Calculated properties

Crystal, Symmetry, Case, Theory, Remark, E_surf [J m-2]
monoclinic SrAuSbTe₃(010) surface, "P2₁/m, No. 11", 11.0 Å thick, HSE, -, 0.32
Ti5Ta, P-62m, "(10-10) surface, 13.0 Å film", EAM (force field), -, 1.45
orthorhombic RbLiO(110) surface, "Pnma, No. 62", 9.2 Å thick, WC, doubtful: it includes the strain energy of another functional's geometry, 0.67
trigonal HfNbCN(11-20) surface, "P3m1, No. 156", 6.2 Å thick, r2SCAN+SOC, doubtful: it includes the strain energy of another functional's geometry, 2.99
Mn2ZnGa, Fm-3m, "(110) surface, 8.3 Å film", r2SCAN+rVV10, -, 1.52
tetragonal BaPtSi₃(100) surface, "I4mm, No. 107", 11.0 Å thick, PET-OMAD-S (machine-learned potential), -, 0.89
tetragonal Ba₂Sc₂Sb₂P(100) surface, "I4/mmm, No. 139", 12.3 Å thick, MACE-MPA-0 (machine-learned potential), -, 0.63
rhombohedral LaYBi₂(11-20) surface, "R-3m, No. 166", 4.5 Å thick, DFT-LDA, doubtful: it includes the strain energy of another functional's geometry, 0.92
cubic HfPdAgIn(110) surface, "F-43m, No. 216", 9.3 Å thick, HSE, doubtful: it includes the strain energy of another functional's geometry, 1.41
tetragonal NiAu(001) surface, "P4/nmm, No. 129", 6.9 Å thick, DFT-LDA, -, 1.33
Pd7InGe2, I4/mmm, "(100) surface, 6.0 Å film", r²SCAN, -, 1.33
monoclinic Sr₄Sn₂Bi₅(100) surface, "P2/m, No. 10", 16.0 Å thick, r2SCAN+SOC, -, 0.51